- adsorbate-free Ru (0001) facet, F atom (bonded to S, and to Ru of the surface; one of 2 alike) of intact adsorbed SF4, at a coverage of 0.99/nm²: r2SCAN+rVV10 (remark: at best metastable, as a reacted form is lower) interatomic distance between bonded F and S atoms 1.85 Å, F–Ru(surf) bond length 2.18 Å, height h above the top non-H atom of the adsorbate-free slab 2.1 Å